DFT results

## Ga4CoRu2Sc(11-20) [R-3m], slab thickness = 4.2 Å
r²SCAN results
mean nearest-neighbour (NN) spacing: 2.559 Å
vertical distance between the film's topmost and bottommost nuclei: 2.789 Å
shortest interatomic contact: 2.496 Å

## AuNb3(1 1 0) [P4/mmm], slab thickness = 7.1 Å
r²SCAN results
mean nearest-neighbour (NN) spacing: 2.749 Å
vertical distance between the film's topmost and bottommost nuclei: 4.724 Å
shortest interatomic contact: 2.708 Å

## Ni2La3Si3(0 1 0) [Cmcm], slab thickness = 10.9 Å
r²SCAN results
mean nearest-neighbour (NN) spacing: 2.620 Å
vertical distance between the film's topmost and bottommost nuclei: 9.726 Å
shortest interatomic contact: 2.343 Å

## AuCaAs(11-20) [P63mc], slab thickness = 8.8 Å
PBEsol results
mean nearest-neighbour (NN) spacing: 2.652 Å
vertical distance between the film's topmost and bottommost nuclei: 7.077 Å
shortest interatomic contact: 2.468 Å

## Al5Cu(1 1 0) [Pmmm], slab thickness = 6.7 Å
r²SCAN results
mean nearest-neighbour (NN) spacing: 2.707 Å
vertical distance between the film's topmost and bottommost nuclei: 4.594 Å
shortest interatomic contact: 2.617 Å

## AlNiRuNb(1 1 0) [F-43m], slab thickness = 6.4 Å
r²SCAN results
mean nearest-neighbour (NN) spacing: 2.548 Å
vertical distance between the film's topmost and bottommost nuclei: 4.348 Å
shortest interatomic contact: 2.488 Å

## InAgPtSc(1 1 0) [F-43m], slab thickness = 11.6 Å
r²SCAN results
mean nearest-neighbour (NN) spacing: 2.783 Å
vertical distance between the film's topmost and bottommost nuclei: 9.829 Å
shortest interatomic contact: 2.674 Å

## Ta5Co [Cmmm], (100) surface, 9.1 Å film
r²SCAN results
mean nearest-neighbour (NN) spacing: 2.685 Å
vertical distance between the film's topmost and bottommost nuclei: 6.995 Å
shortest interatomic contact: 2.527 Å

## CuHf2Ge2(0 0 1) [C2/m], slab thickness = 8.6 Å
r²SCAN results
mean nearest-neighbour (NN) spacing: 2.546 Å
vertical distance between the film's topmost and bottommost nuclei: 6.959 Å
shortest interatomic contact: 2.366 Å

## AuNb2C(11-20) [R3m], slab thickness = 9.4 Å
r²SCAN results
mean nearest-neighbour (NN) spacing: 2.266 Å
vertical distance between the film's topmost and bottommost nuclei: 7.802 Å
shortest interatomic contact: 2.034 Å

## VNbTa3(0 1 0) [C2/m], slab thickness = 4.5 Å
r²SCAN results
mean nearest-neighbour (NN) spacing: 2.591 Å
vertical distance between the film's topmost and bottommost nuclei: 2.439 Å
shortest interatomic contact: 2.517 Å

## PtMg2(1 0 1) [I4/mcm], slab thickness = 6.3 Å
r²SCAN results
mean nearest-neighbour (NN) spacing: 2.611 Å
vertical distance between the film's topmost and bottommost nuclei: 4.709 Å
shortest interatomic contact: 2.566 Å

## HgCdSSe(11-20) [P3m1], slab thickness = 6.4 Å
r²SCAN results
mean nearest-neighbour (NN) spacing: 2.531 Å
vertical distance between the film's topmost and bottommost nuclei: 4.743 Å
shortest interatomic contact: 2.453 Å

## In2PdSc(1 1 0) [C2/m], slab thickness = 9.0 Å
r²SCAN results
mean nearest-neighbour (NN) spacing: 2.818 Å
vertical distance between the film's topmost and bottommost nuclei: 7.417 Å
shortest interatomic contact: 2.656 Å

## PbSn4SeTe4 [I4/mmm], (100) surface, 6.6 Å film
r²SCAN results
mean nearest-neighbour (NN) spacing: 2.955 Å
vertical distance between the film's topmost and bottommost nuclei: 4.338 Å
shortest interatomic contact: 2.777 Å

## AuPd2Y2(1 0 0) [P4/mbm], slab thickness = 14.8 Å
r²SCAN results
mean nearest-neighbour (NN) spacing: 2.859 Å
vertical distance between the film's topmost and bottommost nuclei: 14.11 Å
shortest interatomic contact: 2.794 Å

## AuAsTe(1 0 0) [C2/m], slab thickness = 11.8 Å
r²SCAN results
mean nearest-neighbour (NN) spacing: 2.586 Å
vertical distance between the film's topmost and bottommost nuclei: 9.341 Å
shortest interatomic contact: 2.526 Å

## RhTiGe(11-20) [P63/mmc], slab thickness = 8.6 Å
r²SCAN results
mean nearest-neighbour (NN) spacing: 2.535 Å
vertical distance between the film's topmost and bottommost nuclei: 6.847 Å
shortest interatomic contact: 2.441 Å

## TaCrB4 [P6/mmm], (11-20) surface, 7.6 Å film
PBEsol results
mean nearest-neighbour (NN) spacing: 1.928 Å
vertical distance between the film's topmost and bottommost nuclei: 6.095 Å
shortest interatomic contact: 1.728 Å

## SnPdAu2(1 0 0) [I-4m2], slab thickness = 4.1 Å
r²SCAN results
mean nearest-neighbour (NN) spacing: 2.762 Å
vertical distance between the film's topmost and bottommost nuclei: 2.104 Å
shortest interatomic contact: 2.721 Å

## AuBaGe(11-20) [P-6m2], slab thickness = 8.9 Å
r²SCAN results
mean nearest-neighbour (NN) spacing: 2.811 Å
vertical distance between the film's topmost and bottommost nuclei: 6.914 Å
shortest interatomic contact: 2.501 Å

## Ge3SeTe2(11-20) [P3m1], slab thickness = 8.2 Å
r²SCAN results
mean nearest-neighbour (NN) spacing: 2.664 Å
vertical distance between the film's topmost and bottommost nuclei: 6.418 Å
shortest interatomic contact: 2.472 Å

## Sn3S3Se2Te [Cm], two-dimensional (2D) nanosheet, layer count 2
HSE06+D3 results
mean nearest-neighbour (NN) spacing: 2.638 Å
height difference Δz between the highest and lowest atoms: 9.658 Å
avg. interlayer spacing: 6.378 Å

## TiHfS4 [C2/m], two-dimensional (2D) nanosheet, layer count 3
HSE06+D3 results
mean nearest-neighbour (NN) spacing: 2.443 Å
height difference Δz between the highest and lowest atoms: 14.86 Å
avg. interlayer spacing: 5.994 Å